DFT results

Formula, Symmetry, Theory, Density of states within about 0.4 eV of the Fermi energy [states/eV per atom]
rhombohedral CoCN2, R-3m, WC, 0.567